Computed values

According to SevenNet-l3i5 (machine-learned potential), orthorhombic B$_{2}$Nb$_{4}$SSn in Amm2 has a volume of 15.3 Å³/atom.
According to vdW-DF3-opt1, monoclinic Cu$_{2}$LaS$_{2}$Te$_{2}$Y in Pc has a volume of 22.0 Å³/atom.
At the BLYP+D3(BJ) level, trigonal Cl$_{6}$CsLiTe in P312 shows a volume of 32.4 Å³/atom.
According to r2SCAN, monoclinic AsInS in P2$_{1}$/m has a volume of 22.1 Å³/atom.
At the MACE-MPA-0 (machine-learned potential) level, IrCrTi2 in No. 225 shows a volume of 14.2 Å³/atom.
At the rev-vdW-DF2 level, Td-Te$_{2}$W shows a volume of 26.9 Å³/atom.
At the HSE06+D3 level, monoclinic Al$_{2}$Ga$_{2}$S$_{2}$SeTe in Pm shows a volume of 25.2 Å³/atom.
At the PBEsol level, orthorhombic Ge$_{3}$N$_{2}$Sc$_{8}$Sn in Amm2 shows a volume of 18.3 Å³/atom.
According to MACE-MPA-0 (machine-learned potential), monoclinic AsMo$_{4}$P$_{3}$ in Pm has a volume of 14.9 Å³/atom.
According to r2SCAN, tetragonal CoNi$_{3}$Si$_{4}$Y$_{2}$ in P$\bar{4}$m2 has a volume of 14.6 Å³/atom.
According to r2SCAN+SOC, orthorhombic HfNZr$_{2}$ in Immm has a volume of 18.1 Å³/atom.
At the r2SCAN+D3(BJ) level, monoclinic Ga$_{2}$InSSeTe in Cm shows a volume of 27.6 Å³/atom.
According to PET-MAD-S 1.6 (machine-learned potential), monoclinic Al$_{3}$Pt$_{2}$Sr$_{2}$ in C2/m has a volume of 22.3 Å³/atom.
At the PBEsol level, CoPbO6At in P312 shows a volume of 13.7 Å³/atom.
At the PBEsol level, tetragonal Au$_{3}$Cu$_{2}$Ge in P4/mmm shows a volume of 15.3 Å³/atom.
At the PBEsol level, trigonal CGePb in P$\bar{3}$m1 shows a volume of 20.1 Å³/atom.
At the PET-OMat-S (machine-learned potential) level, tetragonal HfInZr$_{2}$ in P4/mmm shows a volume of 22.2 Å³/atom.
At the PBEsol level, monoclinic AlGeLiO$_{6}$Si in P2 shows a volume of 14.0 Å³/atom.
According to PBEsol, tetragonal Co$_{4}$NiPt$_{5}$ in P4/mmm has a volume of 12.9 Å³/atom.
According to PET-MAD-S 1.6 (machine-learned potential), triclinic At$_{7}$Cd$_{4}$Cl in P1 has a volume of 42.7 Å³/atom.
At the HSE06 level, hexagonal BrCsF$_{2}$ in P6$_{3}$/mmc shows a volume of 32.2 Å³/atom.
According to PET-OMAD-S (machine-learned potential), rhombohedral AgBaZn$_{2}$ in R3m has a volume of 24.6 Å³/atom.
According to WC, monoclinic As$_{2}$Cs$_{2}$Ga$_{2}$O in C2/m has a volume of 25.9 Å³/atom.
According to PBEsol, MnZrS3 in P21/m has a volume of 17.8 Å³/atom.
At the HSE06 level, BaAu3In3 in Pmmn shows a volume of 24.4 Å³/atom.
At the SevenNet-l3i5 (machine-learned potential) level, orthorhombic Co$_{2}$Cu$_{2}$MgY in Imm2 shows a volume of 14.9 Å³/atom.
According to EAM (force field), rhombohedral Fe$_{2}$NiPt in R$\bar{3}$m has a volume of 12.0 Å³/atom.
At the r2SCAN+rVV10 level, orthorhombic AgBiNi$_{3}$Pd$_{3}$ in Amm2 shows a volume of 14.5 Å³/atom.
At the r2SCAN level, triclinic C$_{3}$Ge$_{2}$Si$_{2}$Sn in P1 shows a volume of 14.5 Å³/atom.
At the PBEsol level, cubic O$_{6}$SnSr$_{2}$Ti in Fm$\bar{3}$m shows a volume of 12.6 Å³/atom.
According to PBEsol, double perovskite CoLa$_{2}$MnO$_{6}$ in P2$_{1}$/c has a volume of 11.3 Å³/atom.
At the vdW-DF2 level, Mo2CoNi2Si4 in Imm2 shows a volume of 15.2 Å³/atom.